| crystal | space group | case | theory | energy relative to the unstrained cell [meV/atom] | mean in-plane stress, positive in tension [GPa] |
|---|---|---|---|---|---|
| Pb3WO5BrCl | Cmcm | (010)-plane biaxial strain: -3% | PET-OMat-S (machine-learned potential) | 10.04 | -2.602 |